Simulation summary

## Ho2Al3Si2 (C2/m)
DFT-r2SCAN results
bulk modulus: 95 GPa

## ZnGa4P4S (R3m)
DFT-r2SCAN results
shear modulus: 53 GPa
Young's modulus: 132 GPa

## Ir3Si5 (P21/c), Cl(i) defect
the study of a defect (r2SCAN, against HSE06's band edges) results
defect's formation energy in mid-gap, under the growth that favours it: 5.91 eV
interstitial's formation energy in mid-gap, from its element: 4.20 eV

## AlSbO3 (R3m)
the study of doping limits (r2SCAN, against HSE06's band edges) results
n-type doping limit below the conduction-band bottom: 1.32 eV
p-type doping limit above the valence-band top: 1.66 eV

## Fe3Pt4Ga (Pmmm), (001) facet
DFT-r2SCAN results
surface energy: 1.84 J/m2

## La2Ni7Al3 (P2/m)
r2SCAN+rVV10 results
net moment: 0.00 μB/atom

## PN9S (P21/c), (12-1) facet
r2SCAN+rVV10 results
surface energy: 0.12 J/m2

## Ag2SiS3 (P21/c)
DFT-r2SCAN results
density: 4.38 g/cm³
energy above competing phases: 3 meV/atom
cohesive energy: 3.68 eV/atom
measured: density = 4.3988 g/cm³ (monoclinic, calculated from X-ray cell)

## RbAgHfTe3 (P21/m)
DFT-r2SCAN results
electronic permittivity by r2SCAN: 8.47

## SrGa4 (I4/mmm), (112) facet
DFT-r2SCAN results
remark: on (112), N next to Ga, H to Ga and Sr
barrier to splitting adsorbed NH3 in r2SCAN: 1.76 eV
barrier to splitting gaseous NH3 in r2SCAN: 1.00 eV
transition-state energy for splitting NH3 in r2SCAN: 1.003 eV

## indium oxide (In2O3) (Pbcn)
DFT-HSE06 results
calculated least direct gap: 2.48 eV
measured: In2O3 (Ia-3): optical gap = 3.75 eV (undoped)

## BaLu2Se4 (Pnma)
r2SCAN+rVV10 results
energy of formation: -2.25 eV/atom